First-principles data

PBEsol against the same mixture predicts that orthorhombic RaIrAl4 [Pmma] (compare: mixture) has an energy in PBEsol above the mixture of its competing phases of 38 meV per atom.
PBEsol against the same mixture relaxed again gives rhombohedral CuAl31As31I [R3m] (compare: mixture) an energy in PBEsol above the mixture of its competing phases of 24 meV per atom.
PBEsol against the same mixture relaxed again predicts that tetragonal CaY2Al6 [I41/amd] (compare: mixture) has an energy in PBEsol above the mixture of its competing phases of 11 meV per atom.
PBEsol against the same mixture relaxed again gives monoclinic CaTi2Ta4N10 [Cm] (compare: mixture) an energy in PBEsol above the mixture of its competing phases of 49 meV per atom.